First-principles data

| Crystal | System | Method | Remark | Result |
|---|---|---|---|---|
| bare Pt(111) surface | ordered monolayer of the amine C8H19N (R-NH2 → RNH2*, R = octyl), molecules packed at 3.75 per nm², 1 to a cell | r²SCAN+rVV10 on rev-vdW-DF2 geometries | not checked against measurements | average reaction energy per adsorbate (uncoated surface and gas as reference, negative = favourable) -1.89 eV; bare-surface work function Φ0 5.85 eV |
| bare Ni(111) | ordered monolayer of the phosphonic acid C12H24F3O3P (R-PO(OH)2 → RPO3H* + ½ H2, R = 12,12,12-trifluorododecyl), 3.85 molecules per nm², 1 per cell | rev-vdW-DF2 | not checked against measurements | average reaction energy per adsorbate (uncoated surface and gas as reference, negative = favourable) -2.28 eV; area-normalized reaction energy with respect to the uncoated substrate and the vapor (negative values favorable) -8.8 eV/nm²; bare-surface work function Φ0 5.37 eV |